- CsTlTiBr6 (#156): DFT (PBE) (remark: doubtful) electron effective mass m* 2.45 m0
- MgSc2GeO6 (P21/c), at 15 GPa: DFT (r2SCAN) electron effective mass m* 1.97 m0
- In4Al2P3As3 (#8): DFT (PBEsol) electron effective mass m* 0.06 m0
- LaBi2FeO6 (#146): DFT (PBEsol) (remark: doubtful) electron effective mass m* 3.65 m0
- MgZn5O6 (P3m1), -1.5% uniaxial strain along [1-100]: DFT (PBEsol) electron effective mass m* 0.18 m0
- Sn4S2SeTe (Pm), +0.5% biaxial strain in the (100) plane: DFT (LDA) electron effective mass m* 0.21 m0
- CaZn2S2Te (#44): r²SCAN+D3(BJ) electron effective mass m* 0.23 m0
- 1T-HfS2 (#164), ε = +2% along [1-100], all other strain components zero: GLLB-SC electron effective mass m* 0.64 m0